First-principles data

Formula & Space group & System & Theory & Remark & Result \\
\hline
zincite (ZnO) & - & Na–vacancy defect pair (Na$_\text{Zn}$–V$_\text{O}$), q = +1 & r²SCAN & such values missed their lab check, which had only other elements & average change in zinc 2p binding energy from its perfect-crystal value for 2 atoms 2.9 Å from the defect center (initial-state approximation) 1.69 eV; initial-state Zn 2p core-level shift ΔE$_B$ with respect to the perfect crystal for the atom at 3.0 Å from the defect centre 1.43 eV; initial-state Zn 2p core-level shift ΔE$_B$ with respect to the perfect crystal for the atom at 3.1 Å from the defect centre 0.29 eV; average change in zinc 2p binding energy from its perfect-crystal value for 2 atoms 3.4 Å from the defect center (initial-state approximation) 0.13 eV \\
GaAs & F-43m & under (110)[1-10] shear, all other stress components relaxed & r²SCAN & - & length of the most stretched Ga–As bond at 0% shear strain 2.455 Å; length of the most stretched Ga–As bond at 1.4% shear strain 2.455 Å; length of the most stretched Ga–As bond at 3.5% shear strain 2.456 Å; length of the most stretched Ga–As bond at 7% shear strain 2.458 Å; length of the most stretched Ga–As bond at 10.5% shear strain 2.461 Å; length of the most stretched Ga–As bond at 14% shear strain 2.465 Å \\
amorphous Si3N4 with 4.3 NH2 and 4.3 NH per nm² & - & MoOF4 adsorbed on a full inhibitor layer of acetylacetone (enol) (bound by Hacac + NH2* → C5H7O2* + NH3; 3.4 per nm²), less one molecule per cell,, 1.16 nm² cell & r2SCAN+rVV10 & one patch of a glass that a learned potential made; the slab has a lower form & closest Mo···O contact, Mo of the molecule to O of an inhibitor 2.22 Å; vertical distance of the precursor's Mo above the undisturbed layer's highest heavy atom 0.4 Å; Q$_{Bader}$(adsorbate) -0.15 e \\
substrate-free HfO$_2$ film with a thickness of 2 cation layers, cut parallel to the (100) plane of the polar Pca21 crystal & - & bulk P along [001], 2 surface oxygen per face per 25 Å² cell replaced, each by 2 fluorine atoms & HSE06 on r2SCAN+rVV10 geometries & not checked against measurements; the k-mesh can miss a band edge & bulk-referenced electron affinity (average of the two surfaces) 4.43 eV \\
the reaction P(CH3)2* → PCH3* + CH3* on Cu(111) & - & - & r2SCAN+rVV10//rev-vdW-DF2 & the same calculation in rev-vdW-DF2 missed its lab check & activation barrier relative to the adsorbed reactant 1.25 eV \\
SiO$_2$ & P3$_1$21 & low-quartz structure, compression ∥ [2-1-10], zero lateral and shear stresses & r²SCAN & - & lateral strain in the [01-10] direction at 12% axial compression 2.8 %; lateral strain in the [01-10] direction at 14% axial compression 3.4 %; lateral strain in the [01-10] direction at 16% axial compression 4.0 %; lateral strain in the [01-10] direction at 18% axial compression 4.6 %; lateral strain in the [01-10] direction at 19% axial compression 4.9 %; lateral strain in the [01-10] direction at 20% axial compression 5.2 % \\
C_S defect in a free-standing GaS monolayer & - & - & HSE06 & such sites, shapes and spins missed their lab check & net spin magnetic moment (q = 0) 0.0 μB; distance from C to the nearest Ga atom, charge state q = 0 1.90 Å; q$_{Bader}$(C), charge state 0 -1.51 e; net spin magnetic moment (q = -1) 1 μB; distance from C to the nearest Ga atom, charge state q = -1 1.95 Å; q$_{Bader}$(C), charge state -1 -1.25 e \\
cerium-doped Hf$_{0.5}$Zr$_{0.5}$O$_2$ in the polar Pca2_1 phase, Ce on 12.5% of cation sites & - & no applied stress, random alloy modelled by one Hf$_{14}$Zr$_{14}$Ce$_4$O$_{64}$ SQS, single-domain, axis convention: 1 the longest axis, 3 parallel to P on the fluorite-referenced branch & r2SCAN+rVV10 & not checked against measurements & piezoelectric strain coefficient d$_{33}$ -3.0 pm/V; piezoelectric strain coefficient d$_{31}$ -2.1 pm/V; piezoelectric strain coefficient d$_{32}$ -2.2 pm/V; piezoelectric strain coefficient d$_{15}$ -2.1 pm/V; piezoelectric strain coefficient d$_{24}$ 7.9 pm/V; d33,f (clamped film, along c) -4.44 pm/V \\
single gas-phase pair of neutral Cr and Sr atoms & - & CM-frame energies, classical scattering off the repulsive wall of the lowest electronic state found & scalar-relativistic ωB97M-V & not checked against measurements & σ$_{MT}$(E = 100 eV) 3.92 Å²; σ$_{MT}$(E = 300 eV) 2.43 Å²; σ$_{MT}$(E = 1000 eV) 1.31 Å²; σ$_{MT}$(E = 3000 eV) 0.651 Å² \\
CH$_2$NH$_2$* → CH$_2$NH* + H* on the Mo/Si-terminated (110) surface of tetragonal MoSi$_2$ & - & - & rev-vdW-DF2 & - & N-H bond length in the transition state (breaking bond) 1.32 Å; abs(ν$_{imag}$) at the TS, rigid slab 1200 cm⁻¹; Bader charge on the adsorbate in the transition state (net) -1.06 e; zero-point energy contribution to the forward activation barrier -0.21 eV \\
Pt$_3$Sb$_2$ & Ibam & r2SCAN-relaxed structure, c < a < b & LAK + Boltzmann transport with a constant mean free path & not checked against measurements & three-axis average of the transverse orbital MR at a field-mean free path product of 100 T nm 2.2 %; three-axis average of the transverse orbital MR at a field-mean free path product of 1000 T nm 65 %; orbital Δρ/ρ (B ∥ I, three-axis average, Bℓ = 100 T nm) 0.89 %; orbital Δρ/ρ (B ∥ I, three-axis average, Bℓ = 1000 T nm) 17 % \\
hydrogen-terminated silicon (110) surface with one H atom on each topmost Si & - & reaction Si-H* + Si2H6 → Si-SiH2(SiH3)* + H2, 1.25 nm² supercell, gas pressure 10 Pa & transition-state theory on ωB97M-V//r2SCAN+rVV10 & r2SCAN+rVV10 missed its lab check on sticking probabilities; with estimated vibrations & log10 of the forward rate constant from the adsorbed state (s⁻¹) at 250 °C -15.3 \\
gaseous CrMe2⁻ & - & sextet, anion of: dimethylchromium & ωB97X-D3(BJ) & - & q$_{Hirshfeld}$(Cr) 0.06 e; Hirshfeld group charge of each methyl ligand -0.53 e; Hirshfeld spin population on the Cr atom 4.76; Hirshfeld spin population per CH3 ligand 0.12 \\
tetragonal Mo5Si3 & I4/mcm & r2SCAN structure & GGA-PBEsol & - & ρλ along the a axis at constant λ 15.1 ×10⁻¹⁶ Ω m²; (ρ₀λ)_c, constant mean free path 16.7 ×10⁻¹⁶ Ω m²; ρ·λ (constant-MFP model, with ρ taken as 3/Tr σ) 15.6 ×10⁻¹⁶ Ω m² \\
monoclinic ZrO2 & P21/c & Ru on Zr's site, net spin 3 μB at charge +1 and 2 μB at charge 0 & HSE06 & the host also self-traps holes; such values missed their lab check & FWHM at 0 K of the luminescence from hole capture by a centre of charge 0 0.50 eV \\
amorphous InGaZnO4 of low density (4.75 g/cm³) & - & Ga atom (neighbours O at 1.84, 1.87 and 1.92 Å; H at 1.60 Å; nearest metal Ga at 3.07 Å; 1.6 Å from the defect) at interstitial H (charge -1; as H on metal; nearest metals Ga at 1.6 Å, Zn at 2.1 Å, Ga at 3.2 Å, Zn at 3.4 Å and In at 3.7 Å) & r²SCAN & such values missed their lab check; a learned potential made the glass; usually not the lowest form at this charge & C_Q(⁷¹Ga) 14.6 MHz; η (EFG) 0.77 \\
alpha-AlF$_3$(11-20) & - & reaction Al(hfac)* + 2 F* → Al vacancy + AlF2(hfac)(g) at a top Al atom (originally bonded to 5 F), simulation cell with a 1.39 nm² cross-section parallel to the surface & HSE06-D3(BJ)//r2SCAN+rVV10 & not checked against measurements & etch product desorption energy 4.10 eV \\
bare Ir(111) & - & reaction Br* + H* → HBr (ligand's removal by adsorbed hydrogen; following HBr → Br* + H*), 1.02 nm² cell & r2SCAN+rVV10 & - & zero-point energy correction to the activation energy -0.06 eV; ZPE correction to the reaction energy, with separated products as the final state -0.05 eV \\
Rh thermal ALD on Rh(111) with Rh(Me-amd)(CO)$_2$ precursor and N$_2$H$_4$ co-reactant & - & doses: 10 Pa for 2 s then 100 Pa for 10 s, with 5 s purges, Me-amd: N,N'-dimethylacetamidinate & a mean-field microkinetic model on rev-vdW-DF2 (worse than guessing on published processes) & this model missed its lab check; the model has no sink for the precursor's carbon, so any that stays limits growth; unlimited, CVD-like growth from an endless supply of gas, with solid C favoured & net areal density of Rh atoms added per cycle at 400 °C 28 atoms/nm² \\
amorphous oxide of In and Ga in the atomic ratio 1:1 & - & O atom (bonded to 2 In and 2 Ga; 3.17 Å from the defect) at an O vacancy holding one H (charge -1; as H on metal; the missing O was bonded to 3 In and 1 Ga; nearest metals Ga at 1.7 Å, In at 1.8 Å, In at 2.5 Å, Ga at 3.6 Å and Ga at 3.7 Å) & LAK on r2SCAN geometries & such values missed their lab check; a learned potential made the glass; metals trap two of the electrons, and in HSE06 such forms are almost never as stable as charge +1 & ¹⁷O quadrupolar coupling constant C_Q 2.17 MHz \\
reaction NbOCl$_3$(g) + e⁻ → NbCl$_3$⁺(g) + O⁻(g) + e⁻ & - & - & PBE0-D3(BJ)//ωB97X-D3(BJ) & not checked against measurements & thermodynamic threshold energy at 0 K 13.93 eV \\
Mo (110), bare & - & reaction Ru(EtCp)2 → Ru(EtCp)* + EtCp* (Ru(EtCp)2 = bis(ethylcyclopentadienyl)ruthenium) at a full inhibitor layer of pyridine (bound by pyridine → C5H4N* + ½ H2; 4.6 per nm²), cell footprint 1.54 nm² & rev-vdW-DF2//r2SCAN+rVV10 & not checked against measurements; from a constrained structure, not a true saddle & E$_{TS}$ − E(separated reactants) 6.28 eV; barrier height measured from the adsorbed state 6.94 eV; inhibitor-induced shift in transition-state energy (inhibited minus uninhibited surface, each at its best site) 8.44 eV \\
wurtzite GaN:Hf with 18.8% cation-site substitution and 6.25% of cation sites vacant for charge compensation & - & zero external stress, single Ga$_{36}$Hf$_9$N$_{48}$ SQS cell, lowest-lying free (unconstrained) switching path found, 48-f.u. cell & HSE06 on r2SCAN+rVV10 geometries & - & calculated band gap (at the transition state) 2.2 eV \\
4H-SiC & P6$_3$mc & substitutional Rh on the C site (Rh$_\text{C}$), substitutional site 2a, coordination number 4 with Si ligands, mean bond length at the site 1.89 Å & HSE06 & a charge may not be stable & 0–0 transition energy for hole capture starting from charge state 0 2.46 eV; E$_{rel}$ (h⁺ capture at q = 0) 0.89 eV; mean phonon energy ħω for hole capture at q = 0 51 meV; classical energy barrier for hole capture by multiphonon emission at charge 0 0.70 eV; peak emission energy E$_{em}$ for hole capture at charge 0 (if radiative) 1.57 eV; FWHM at room temperature of the luminescence from hole capture by a centre of charge 0 0.58 eV \\
zinc-blende GaP & F-43m & Ga interstitial (Ga$_\text{i}$), charge +2, spin 1/2, about Td symmetry, nucleus: P with 4 Ga at 2.35 to 2.36 Å, 9.74 Å from the atom with the most spin, mean of 12 alike & HSE06 & - & site spin magnetisation (Voronoi-cell integration) 0.003 electrons; p-orbital spin population in the atom's PAW sphere 0.002 electrons \\
C$_2$H$_2$ adsorbed on Si-terminated TiSi$_2$(111) (Strukturbericht C54) & - & - & rev-vdW-DF2 & this method missed its lab check on binding energies & Gibbs adsorption energy within the harmonic approximation at 200 °C and 10 Pa -1.18 eV; Gibbs adsorption energy within the harmonic approximation at 300 °C and 10 Pa -0.92 eV; Gibbs adsorption energy within the harmonic approximation at 400 °C and 10 Pa -0.66 eV \\
gaseous TaF5(thf) & - & name: pentafluoro(tetrahydrofuran)tantalum & ωB97M-V//ωB97X-D3(BJ) & - & energy change of the cation on relaxation from the neutral geometry (cation consists of weakly bound fragments) -1.01 eV \\
SrTiO$_3$ (perovskite, 4 f.u.) with In-for-Ti substitution (×2) and O vacancy (×1) & - & zero-stress geometry with Cm symmetry, lowest-energy atomic arrangement found, axes chosen so that a$_{pc}$ ≤ b$_{pc}$ ≤ c$_{pc}$ & PBEsol on r2SCAN+rVV10 geometries & this method missed its lab check & aa component of the electronic dielectric tensor 4.60; high-frequency dielectric constant along b 4.42; electronic (ion-clamped) permittivity along c 4.63 \\
SiF2CH3 adsorbed on Ru(0001) & - & - & rev-vdW-DF2 & this method missed its lab check & formation energy (gas-phase reference states: CH$_4$, SiH$_4$, HF, H$_2$) -3.52 eV \\
gaseous HfCp2 & - & name: bis(cyclopentadienyl)hafnium & ωB97M-V//ωB97X-D3(BJ) & not checked against measurements; a ground state's spin is unsure; more diffuse functions might bind the anion more & EA (adiabatic) 0.09 eV \\
gaseous Ir(thd)(CO)2 & - & name: dicarbonyl(2,2,6,6-tetramethyl-3,5-heptanedionato)iridium & ωB97M-V//ωB97X-D3(BJ) & not checked against measurements & ionization energy without geometry relaxation 8.05 eV; first adiabatic ionization energy 7.80 eV; vertical electron affinity 0.24 eV; EA (adiabatic) 0.60 eV; vertical electron detachment energy of the anion 0.88 eV \\
the gas-phase ion-pair formation e⁻ + Rh(PMe3) → Rh⁻ + PMe3⁺ + e⁻ & - & - & r2SCAN-D4//ωB97X-D3(BJ) & not checked against measurements; an atom's spin-orbit lowering may be too small & thermodynamic threshold energy at 0 K 8.79 eV \\